We ran r²SCAN on intermetallic Ca$_3$Ag$_6$In$_5$ (space group Immm, no. 71) and found that its E$_{form}$ is -0.3 eV/atom.
We ran PBEsol on intermetallic Hf$_2$CoIn (space group P4/mmm, no. 123) and found that its E$_{form}$ is -0.3 eV/atom.